Simulation summary

Task: estimate the r²SCAN result for Aurivillius-phase SBTi [Cmc2₁].
Answer: shear modulus 56.0 GPa, Young's modulus 138 GPa, Poisson ratio 0.24, density 7.34 g/cm³, hydrostatic bulk modulus 86.3 GPa and universal anisotropy index 0.90
Experimentally, it has a density of 7.4456 g/cm³ (orthorhombic, four-layer bismuth layer structure, ceramic, X-ray density, X-ray diffraction).

Q: What does r²SCAN give for NbMnFeSn [F4̄3m]?
A: The shear modulus is 72.0 GPa, the Young's modulus is 183 GPa, the Poisson ratio is 0.27, the density is 8.64 g/cm³, the hydrostatic bulk modulus is 135 GPa and the universal anisotropy index is 0.69.